Simulation summary

At the r²SCAN level, LuNiAs in P63/mmc (no spin) shows a mass density of 9.96 g/cc, an E_coh per atom of 5.03 eV per atom and a density of states at the Fermi level of 0.38 per eV per atom.

According to r²SCAN, BaSmPt intermetallic in P4/nmm has a mass density of 8.29 g/cc and a density of states at the Fermi level of 0.97 per eV per atom.

According to r²SCAN, MnSc2GaO6 in R3m has a mass density of 4.68 g/cc and an E_coh per atom of 6.05 eV per atom.

At the GGA-PBE level, double perovskite MnZnGd₂O₆ shows a mass density of 7.64 g/cc, an energy relative to competing phases of -1 meV atom⁻¹ and an E_coh per atom of 5.66 eV per atom.

At the r²SCAN level, MnCo2Ru in F-43m shows a mass density of 9.05 g/cc, an E_coh per atom of 4.68 eV per atom and a density of states at the Fermi level of 0.52 per eV per atom.

At the r2SCAN+rVV10 level, LaPI in C2/m shows a mass density of 4.84 g/cc and an E_coh per atom of 4.63 eV per atom.

According to r2SCAN+U, the barium nickel oxide Ba₄Ni₃O₉ in P312 has a mass density of 6.24 g/cc and an energy relative to competing phases of 55 meV atom⁻¹.

At the r²SCAN level, the lithium manganese nitride LiMn₂N₃ in Cmc2₁ shows a mass density of 4.05 g/cc, an energy relative to competing phases of 133 meV atom⁻¹, an E_coh per atom of 4.16 eV per atom and a density of states at the Fermi level of 0.24 per eV per atom.

At the r²SCAN level, cupromolybdite (Mo₂Cu₃O₉) shows a mass density of 4.58 g/cc, an energy relative to competing phases of 11 meV atom⁻¹ and an E_coh per atom of 4.98 eV per atom.

At the HSE level, EuTiNb2N4 in P-3m1 shows a mass density of 8.17 g/cc.

According to r²SCAN, LiCuO2 in P3m1 has a mass density of 4.95 g/cc and an E_coh per atom of 4.04 eV per atom.

According to GGA-PBE, Pb₂S₅O₁₀ in C2 has a mass density of 4.09 g/cc, an energy relative to competing phases of 47 meV atom⁻¹ and an E_coh per atom of 4.24 eV per atom.

At the GGA-PBE level, LaBC₇ in Ama2 shows a mass density of 3.69 g/cc, an energy relative to competing phases of 47 meV atom⁻¹, an E_coh per atom of 7.38 eV per atom and a density of states at the Fermi level of 0.24 per eV per atom.

According to r2SCAN+U, NaFe(SO4)2 in C2/m has a mass density of 3.05 g/cc.

At the r²SCAN level, the lithium aluminum tungsten oxide LiAlW₂O₈ in P2 shows a mass density of 7.17 g/cc and an E_coh per atom of 6.21 eV per atom.

At the r2SCAN+U level, the strontium manganese technetium oxide Sr₂MnTcO₅ in Ima2 shows a mass density of 5.38 g/cc and an energy relative to competing phases of 38 meV atom⁻¹.

According to r²SCAN, Sc2Ti2B5C in P-3m1 has a mass density of 4.04 g/cc and a density of states at the Fermi level of 0.359 per eV per atom.

At the r2SCAN+D4 level, C4N4Se in P21/m shows a mass density of 1.85 g/cc and an energy relative to competing phases of 555 meV atom⁻¹.

According to r2SCAN+rVV10, K2Sr(OH)2Se·6H2O in P4mm has a mass density of 2.52 g/cc, an energy relative to competing phases of 11 meV atom⁻¹ and an E_coh per atom of 3.67 eV per atom.

According to r2SCAN+rVV10, the thallium cadmium hafnium selenide Tl₂CdHfSe₄ in I4̄2m has a mass density of 7.59 g/cc, an energy relative to competing phases of 72 meV atom⁻¹ and an E_coh per atom of 3.82 eV per atom.

At the r²SCAN level, the rubidium cobalt manganese oxide Rb₂CoMnO₄ in I4̄ shows a mass density of 4.53 g/cc, an E_coh per atom of 4.28 eV per atom and a density of states at the Fermi level of 0.28 per eV per atom.

At the r²SCAN level, Ti2CuC in P63/mmc shows a mass density of 5.51 g/cc, an E_coh per atom of 5.68 eV per atom and a density of states at the Fermi level of 0.84 per eV per atom.

At the r2SCAN+rVV10 level, Ag2PbO2 in C2/c shows a mass density of 8.84 g/cc, an energy relative to competing phases of -4 meV atom⁻¹ and an E_coh per atom of 3.65 eV per atom.

According to r²SCAN, hexagonal antiperovskite Ba₃SbN in P6₃/mmc has a mass density of 5.46 g/cc, an energy relative to competing phases of -135 meV atom⁻¹ and an E_coh per atom of 3.78 eV per atom.